With PBE0-D3(BJ), we obtain for gaseous TiHI3 a Ti-H distance (centre to ligand) of 1.658 Å, a Ti-I distance (centre to ligand) of 2.525 Å, an intrinsic atomic orbital charge on the central Ti of 0.93 e and a Bader charge on the central Ti of 1.74 e. Calculations on gaseous TiH(OtBu)3 with PBE0-D3(BJ) yield a Ti-H distance (centre to ligand) of 1.707 Å, a Ti-O distance (centre to ligand) of 1.773 Å, an intrinsic atomic orbital charge on the central Ti of 1.33 e and a Bader charge on the central Ti of 2.18 e.